{"compound": "Al-substituted polar orthorhombic HfO2 with Al on 6.25% of cation sites and 1.56% of the O sites vacant to compensate it", "system": "(111) film at +1% biaxial strain, one quasi-random Hf30Al2O63 cell, uniform polarization reversal with the polar and spacer layers swapping roles", "method": "HSE06 on r2SCAN+rVV10 geometries", "remark": "not checked against measurements; may be too low, as this method's own top may lie elsewhere", "switching barrier [meV per formula unit]": 33.2}
{"compound": "polar orthorhombic (Pca21) HfO2", "system": "(111) film at +3% biaxial strain, uniform polarization reversal through the tetragonal structure", "method": "r2SCAN+rVV10", "remark": "not checked against measurements; the tetragonal structure is no minimum here, so the path may pass by others", "switching barrier [meV per formula unit]": 52.9, "spontaneous polarization (half the charge switched along c) [μC/cm²]": 44.3, "spontaneous polarization (normal to the film) [μC/cm²]": 25.0}
{"compound": "gadolinium- and silicon-doped Pca2_1 Hf0.5Zr0.5O2 with the two dopants on 6.25% and 3.12% of the cation sites respectively and 1.56% of the O sites vacant for charge compensation", "system": "stress-free, one quasi-random Zr15Hf14Gd2SiO63 cell, uniform polarization reversal with oxygen crossing the cation planes, through Pbcm", "method": "DFT (LDA)", "remark": "not checked against measurements", "switching barrier [meV per formula unit]": 129.6, "energy of the reversed state relative to the start, with the dopants left in place [meV per formula unit]": 13.1, "spontaneous polarization (half the charge switched along c) [μC/cm²]": 71.0}
{"compound": "wurtzite AlN alloyed with Sc at 41.7% of the cation sites", "system": "(0001) film at -2% biaxial strain, one quasi-random Al28Sc20N48 cell, uniform polarization reversal through the layered hexagonal structure", "method": "DFT-PBEsol", "remark": "not checked against measurements", "switching barrier [meV per formula unit]": 254.7, "energy of the reversed state relative to the start, with the dopants left in place [meV per formula unit]": -2.4}
{"compound": "wurtzite GaN alloyed with Y at 33.3% of the cation sites", "system": "(0001) film at -2% biaxial strain, one quasi-random Ga32Y16N48 cell, uniform polarization reversal through the layered hexagonal structure", "method": "DFT (r2SCAN)", "remark": "not checked against measurements", "switching barrier [meV per formula unit]": 389.9, "energy of the reversed state relative to the start, with the dopants left in place [meV per formula unit]": 2.0}
{"compound": "polar orthorhombic (Pca21) Hf0.5Zr0.5O2 with Nb on 12.5% of the cation sites and compensating vacancies on 3.12% of the cation sites", "system": "stress-free, one quasi-random Zr14Hf13Nb4O64 cell, uniform polarization reversal with oxygen crossing the cation planes, through Pbcm", "method": "DFT-PBEsol", "remark": "not checked against measurements", "switching barrier [meV per formula unit]": 148.6, "energy of the reversed state relative to the start, with the dopants left in place [meV per formula unit]": 1.7, "spontaneous polarization (half the charge switched along c) [μC/cm²]": 66.7}
{"compound": "polar orthorhombic (Pca21) ZrO2 with Mo on 6.25% of the cation sites and compensating vacancies on 3.12% of the cation sites", "system": "stress-free, one quasi-random Zr29Mo2O64 cell, uniform polarization reversal through the tetragonal structure", "method": "DFT (r2SCAN)", "remark": "not checked against measurements", "switching barrier [meV per formula unit]": 27.1, "energy of the reversed state relative to the start, with the dopants left in place [meV per formula unit]": 5.5, "spontaneous polarization (half the charge switched along c) [μC/cm²]": 48.8}
{"compound": "wurtzite GaN alloyed with La at 16.7% of the cation sites", "system": "stress-free, one quasi-random Ga40La8N48 cell, uniform polarization reversal through the layered hexagonal structure", "method": "r2SCAN+rVV10", "remark": "not checked against measurements", "switching barrier [meV per formula unit]": 402.9, "energy of the reversed state relative to the start, with the dopants left in place [meV per formula unit]": 10.0, "spontaneous polarization (half the charge switched along c) [μC/cm²]": 120.2}
{"compound": "wurtzite GaN alloyed with Sc at 8.33% of the cation sites", "system": "(0001) film at -1% biaxial strain, one quasi-random Ga44Sc4N48 cell, lowest unconstrained path found for polarization reversal in 48 formula units", "method": "DFT-PBEsol", "remark": "not checked against measurements", "switching barrier [meV per formula unit]": 106.6}
{"compound": "polar orthorhombic (Pca21) ZrO2 with Fe on 6.25% of the cation sites and compensating vacancies on 1.56% of the O sites", "system": "stress-free, one quasi-random Zr30Fe2O63 cell, lowest unconstrained path found for polarization reversal in 32 formula units", "method": "r2SCAN+rVV10", "remark": "not checked against measurements", "switching barrier [meV per formula unit]": 28.7}
{"compound": "wurtzite Al0.75Sc0.25N alloyed with La at 16.7% of the cation sites", "system": "(0001) film at -3% biaxial strain, one quasi-random Al28Sc12La8N48 cell, uniform polarization reversal through the layered hexagonal structure", "method": "HSE06 on r2SCAN+rVV10 geometries", "remark": "not checked against measurements", "switching barrier [meV per formula unit]": 405.9}
{"compound": "Sr-substituted polar orthorhombic ZrO2 with Sr on 3.12% of cation sites and 1.56% of the O sites vacant to compensate it", "system": "(001) film at +1% biaxial strain, one quasi-random Zr31SrO63 cell, uniform polarization reversal with oxygen crossing the cation planes, through Pbcm", "method": "r2SCAN+rVV10", "remark": "not checked against measurements", "switching barrier [meV per formula unit]": 132.5, "energy of the reversed state relative to the start, with the dopants left in place [meV per formula unit]": -0.1, "spontaneous polarization (half the charge switched along c) [μC/cm²]": 65.9}
{"compound": "polar orthorhombic (Pca21) Hf0.5Zr0.5O2 with Ga on 6.25% of the cation sites and compensating vacancies on 1.56% of the O sites", "system": "stress-free, one quasi-random Hf15Zr15Ga2O63 cell, uniform polarization reversal with oxygen crossing the cation planes, through Pbcm", "method": "DFT-PBEsol", "remark": "not checked against measurements", "switching barrier [meV per formula unit]": 140.1, "energy of the reversed state relative to the start, with the dopants left in place [meV per formula unit]": 6.5, "spontaneous polarization (half the charge switched along c) [μC/cm²]": 70.6}
{"compound": "wurtzite ZnO alloyed with Mg at 50% of the cation sites", "system": "(0001) film at -3% biaxial strain, one quasi-random Zn24Mg24O48 cell, uniform polarization reversal through the layered hexagonal structure", "method": "DFT (r2SCAN)", "remark": "not checked against measurements", "switching barrier [meV per formula unit]": 364.2, "energy of the reversed state relative to the start, with the dopants left in place [meV per formula unit]": -0.1}
{"compound": "wurtzite Al0.67Sc0.33N alloyed with Lu at 12.5% of the cation sites", "system": "stress-free, one quasi-random Al26Sc16Lu6N48 cell, lowest unconstrained path found for polarization reversal in 48 formula units", "method": "HSE06 on r2SCAN+rVV10 geometries", "remark": "not checked against measurements", "switching barrier [meV per formula unit]": 51.2}
{"compound": "Sm-substituted polar orthorhombic HfO2 with Sm on 12.5% of cation sites and 3.12% of the O sites vacant to compensate it", "system": "stress-free, one quasi-random Hf28Sm4O62 cell, uniform polarization reversal with the polar and spacer layers swapping roles", "method": "r2SCAN+rVV10", "remark": "not checked against measurements", "switching barrier [meV per formula unit]": 51.2, "energy of the reversed state relative to the start, with the dopants left in place [meV per formula unit]": 47.6, "spontaneous polarization (half the charge switched along c) [μC/cm²]": 42.2}
{"compound": "polar Pca2₁ phase of ZrO2 with 3.12 cat.% Lu and 3.12 cat.% Ta", "system": "stress-free, one quasi-random Zr30LuTaO64 cell, lowest unconstrained path found for polarization reversal in 32 formula units", "method": "DFT (LDA)", "remark": "not checked against measurements", "switching barrier [meV per formula unit]": 31.2}
{"compound": "wurtzite AlN with Zn on 4.17% of the cation sites and Hf on 4.17% of the cation sites", "system": "stress-free, one quasi-random Al44Zn2Hf2N48 cell, uniform polarization reversal through the layered hexagonal structure", "method": "HSE06 on r2SCAN+rVV10 geometries", "remark": "not checked against measurements", "switching barrier [meV per formula unit]": 205.1}
{"compound": "Ti-alloyed polar Pca2₁ ZrO2 with Ti on 6.25% of cation sites", "system": "(001) film at 0% biaxial strain, one quasi-random Zr30Ti2O64 cell, lowest unconstrained path found for polarization reversal in 32 formula units", "method": "HSE06 on r2SCAN+rVV10 geometries", "remark": "not checked against measurements", "switching barrier [meV per formula unit]": 23.0}
{"compound": "polar orthorhombic (Pca21) ZrO2 with Mg on 3.12% of the cation sites and compensating vacancies on 1.56% of the O sites", "system": "(001) film at -3% biaxial strain, one quasi-random Zr31MgO63 cell, uniform polarization reversal with the polar and spacer layers swapping roles", "method": "DFT (r2SCAN)", "remark": "not checked against measurements", "switching barrier [meV per formula unit]": 51.7, "energy of the reversed state relative to the start, with the dopants left in place [meV per formula unit]": 28.6, "spontaneous polarization (half the charge switched along c) [μC/cm²]": 57.9}
{"compound": "ferroelectric orthorhombic phase of HfO2 with 12.5% Ce on cation sites, the dopants filling neighbouring cation layers perpendicular to [010] one after another", "system": "stress-free, Hf28Ce4O64 cell, uniform polarization reversal through the tetragonal structure", "method": "DFT (LDA)", "remark": "not checked against measurements", "switching barrier [meV per formula unit]": 47.0, "energy of the reversed state relative to the start, with the dopants left in place [meV per formula unit]": -0.2, "spontaneous polarization (half the charge switched along c) [μC/cm²]": 49.7}
{"compound": "wurtzite Al0.67Sc0.33N alloyed with Gd at 2.08% of the cation sites", "system": "stress-free, one quasi-random Al31Sc16GdN48 cell, uniform polarization reversal through the layered hexagonal structure", "method": "DFT-PBEsol", "remark": "not checked against measurements", "switching barrier [meV per formula unit]": 61.0, "energy of the reversed state relative to the start, with the dopants left in place [meV per formula unit]": 5.4}
{"compound": "orthorhombic (oIII, Pca2_1) Hf0.75Zr0.25O2 with 1.56% of its oxygen sites left vacant without charge compensation", "system": "stress-free, one quasi-random Hf24Zr8O63 cell, uniform polarization reversal with oxygen crossing the cation planes, through Pbcm", "method": "DFT (r2SCAN)", "remark": "not checked against measurements", "switching barrier [meV per formula unit]": 164.8, "energy of the reversed state relative to the start, with the dopants left in place [meV per formula unit]": 2.0, "spontaneous polarization (half the charge switched along c) [μC/cm²]": 68.4}
{"compound": "Er-substituted polar orthorhombic Hf0.5Zr0.5O2 with Er on 6.25% of cation sites and 1.56% of the O sites vacant to compensate it", "system": "stress-free, one quasi-random Hf15Zr15Er2O63 cell, lowest unconstrained path found for polarization reversal in 32 formula units", "method": "DFT (LDA)", "remark": "not checked against measurements", "switching barrier [meV per formula unit]": 34.0}
{"compound": "non-centrosymmetric orthorhombic ZrO2 (Pca2_1) with a cation-site Y fraction of 12.5%, a compensating O-site vacancy fraction of 3.12% and the dopants filling neighbouring cation sheets one at a time perpendicular to the a direction", "system": "stress-free, Zr28Y4O62 cell, lowest unconstrained path found for polarization reversal in 32 formula units", "method": "DFT (r2SCAN)", "remark": "not checked against measurements; the polar phase is strongly distorted", "switching barrier [meV per formula unit]": 8.0}
{"compound": "Ca-substituted polar orthorhombic ZrO2 with Ca on 3.12% of cation sites and 1.56% of the O sites vacant to compensate it", "system": "(111) film at +1% biaxial strain, one quasi-random Zr31CaO63 cell, uniform polarization reversal through the tetragonal structure", "method": "r2SCAN+rVV10", "remark": "not checked against measurements", "switching barrier [meV per formula unit]": 25.7, "energy of the reversed state relative to the start, with the dopants left in place [meV per formula unit]": 11.3, "spontaneous polarization (half the charge switched along c) [μC/cm²]": 46.1, "spontaneous polarization (normal to the film) [μC/cm²]": 26.5}
{"compound": "orthorhombic (oIII, Pca2_1) HfO2 with 6.25% of its oxygen sites left vacant without charge compensation", "system": "stress-free, Hf32O60 cell, uniform polarization reversal with oxygen crossing the cation planes, through Pbcm", "method": "DFT-PBEsol", "remark": "not checked against measurements", "switching barrier [meV per formula unit]": 112.4, "energy of the reversed state relative to the start, with the dopants left in place [meV per formula unit]": 0.0, "spontaneous polarization (half the charge switched along c) [μC/cm²]": 65.1}
{"compound": "polar Pca2₁ phase of HfO2 with 3.12 cat.% Sc and 3.12 cat.% Ta", "system": "stress-free, one quasi-random Hf30ScTaO64 cell, uniform polarization reversal with oxygen crossing the cation planes, through Pbcm", "method": "DFT (LDA)", "remark": "not checked against measurements", "switching barrier [meV per formula unit]": 164.5, "energy of the reversed state relative to the start, with the dopants left in place [meV per formula unit]": -0.1, "spontaneous polarization (half the charge switched along c) [μC/cm²]": 67.5}
{"compound": "polar Pca2₁ phase of Hf0.5Zr0.5O2 with 6.25 cat.% Ca and 6.25 cat.% W", "system": "stress-free, one quasi-random Hf14Zr14Ca2W2O64 cell, uniform polarization reversal with the polar and spacer layers swapping roles", "method": "r2SCAN+rVV10", "remark": "not checked against measurements", "switching barrier [meV per formula unit]": 38.8, "energy of the reversed state relative to the start, with the dopants left in place [meV per formula unit]": -4.4, "spontaneous polarization (half the charge switched along c) [μC/cm²]": 53.4}
{"compound": "In-substituted polar orthorhombic HfO2 with In on 6.25% of cation sites and 1.56% of the O sites vacant to compensate it", "system": "stress-free, one quasi-random Hf30In2O63 cell, uniform polarization reversal with oxygen crossing the cation planes, through Pbcm", "method": "DFT-PBEsol", "remark": "not checked against measurements", "switching barrier [meV per formula unit]": 178.7, "energy of the reversed state relative to the start, with the dopants left in place [meV per formula unit]": 11.7, "spontaneous polarization (half the charge switched along c) [μC/cm²]": 68.0}
{"compound": "wurtzite Al0.83Sc0.17N alloyed with Gd at 2.08% of the cation sites", "system": "stress-free, one quasi-random Al39Sc8GdN48 cell, uniform polarization reversal through the layered hexagonal structure", "method": "DFT-PBEsol", "remark": "not checked against measurements", "switching barrier [meV per formula unit]": 121.2, "energy of the reversed state relative to the start, with the dopants left in place [meV per formula unit]": 1.3}
{"compound": "Yb-substituted polar orthorhombic HfO2 with Yb on 12.5% of cation sites and 3.12% of the O sites vacant to compensate it", "system": "stress-free, one quasi-random Hf28Yb4O62 cell, uniform polarization reversal with the polar and spacer layers swapping roles", "method": "DFT-PBEsol", "remark": "not checked against measurements", "switching barrier [meV per formula unit]": 47.5, "energy of the reversed state relative to the start, with the dopants left in place [meV per formula unit]": 38.0, "spontaneous polarization (half the charge switched along c) [μC/cm²]": 43.4}